DFT results

vdW-DF-cx run on trigonal Tl2Se [P-3m1], on the lattice of In2Se finished: D(E) averaged from about 0.2 eV below to about 0.2 eV above E_F = 0.188 states/eV per atom
vdW-DF-cx run on Heusler TiCo2Ge finished: D(E) averaged from about 0.2 eV below to about 0.2 eV above E_F = 0.688 states/eV per atom, average electron speed at the Fermi level = 1.991 10⁵ m/s, spin polarisation near the Fermi level = -11.31 %, largest local spin magnetic moment μ_spin = 0.851 μ_B
r²SCAN run on tetragonal Ta5Mn [P4/mmm] finished: D(E) averaged from about 0.2 eV below to about 0.2 eV above E_F = 0.823 states/eV per atom
rSCAN run on orthorhombic Sr2PtGe [Amm2] finished: D(E) averaged from about 0.2 eV below to about 0.2 eV above E_F = 0.528 states/eV per atom, average electron speed at the Fermi level = 3.721 10⁵ m/s
TPSS run on tetragonal ordered W0.5Mo0.5Pt2 [P4/mmm], +1.6% uniaxial strain along [001] finished: D(E) averaged from about 0.2 eV below to about 0.2 eV above E_F = 0.680 states/eV per atom, uniaxial stress σ (positive in tension) = 4.868 GPa
HSE run on orthorhombic VWB4 [Immm] finished: D(E) averaged from about 0.2 eV below to about 0.2 eV above E_F = 0.309 states/eV per atom
HISS run on hexagonal Nb4RuAlN2 [P-6m2] finished: D(E) averaged from about 0.2 eV below to about 0.2 eV above E_F = 0.414 states/eV per atom
SG4 run on tetragonal HfTiNbN3 [I4mm] finished: D(E) averaged from about 0.2 eV below to about 0.2 eV above E_F = 0.389 states/eV per atom
GGA-PBEsol run on tetragonal YNiHgGe2 [I-4m2], +0.75% biaxial strain in the (001) plane finished: D(E) averaged from about 0.2 eV below to about 0.2 eV above E_F = 0.258 states/eV per atom, E_strained − E_unstrained = 0.948 meV/atom, half-trace of the in-plane stress tensor (compression negative) = 0.985 GPa
HSE run on cubic MgZnSi [F-43m] finished: D(E) averaged from about 0.2 eV below to about 0.2 eV above E_F = 0.127 states/eV per atom, G_H = 33.95 GPa, isotropic Young's modulus in the Voigt–Reuss–Hill (VRH) scheme = 87.49 GPa, elastic tensor component C11 = 100.2 GPa, elastic tensor component C12 = 53.20 GPa, elastic tensor component C44 = 43.42 GPa
GGA-PBEsol run on cubic RhPdCuAl [F-43m], +3% biaxial strain in the (111) plane, other dimensions held finished: D(E) averaged from about 0.2 eV below to about 0.2 eV above E_F = 0.290 states/eV per atom, average electron speed at the Fermi level = 6.091 10⁵ m/s, E_strained − E_unstrained = 31.63 meV/atom, half-trace of the in-plane stress tensor (compression negative) = 11.92 GPa
r2SCAN+rVV10 run on Ta2CrMn2Fe [C2/m] (remark: doubtful) finished: D(E) averaged from about 0.2 eV below to about 0.2 eV above E_F = 0.755 states/eV per atom, spin polarisation near the Fermi level = 7.65 %, largest local spin magnetic moment μ_spin = 2.298 μ_B
HSE run on Cu5Ag3 [Amm2] finished: D(E) averaged from about 0.2 eV below to about 0.2 eV above E_F = 0.246 states/eV per atom
BEEF-vdW run on cubic AuNiIn [F-43m] finished: D(E) averaged from about 0.2 eV below to about 0.2 eV above E_F = 0.715 states/eV per atom, average electron speed at the Fermi level = 5.907 10⁵ m/s, elastic tensor component C11 = 68.26 GPa, elastic tensor component C12 = 86.66 GPa, elastic tensor component C44 = -18.60 GPa
GGA-PBEsol run on tetragonal SrGa3Si [I4mm] (remark: doubtful) finished: D(E) averaged from about 0.2 eV below to about 0.2 eV above E_F = 0.239 states/eV per atom
r²SCAN run on Sc4PdNi2Cu [R-3m], +1% biaxial strain in the (10-10) plane, other dimensions held finished: D(E) averaged from about 0.2 eV below to about 0.2 eV above E_F = 0.631 states/eV per atom, E_strained − E_unstrained = 2.641 meV/atom, half-trace of the in-plane stress tensor (compression negative) = 2.435 GPa